{"formula": "MoSi2", "case": "step along [3-31] on the (110) surface, C11b structure, unreconstructed, one layer high", "xc": "RPBE on rescaled PBEsol geometries", "remark": "the same calculation in r2SCAN+rVV10 missed its lab check", "step formation energy per length (extrapolated to an isolated step from terraces 3.4 to 10.2 Å wide) [meV/Å]": 104.8}
{"formula": "Ir (iridium)", "sg": "Fm-3m", "case": "ledge along [001] on the (110)-oriented surface, no reconstruction, monolayer-high", "xc": "r²SCAN+rVV10 on rescaled PBEsol geometries", "remark": "this method missed its lab check; not converged with the slab's thickness or the k-mesh", "step formation energy per length (extrapolated to an isolated step from terraces 4.1 to 14.9 Å wide) [meV/Å]": 75.2}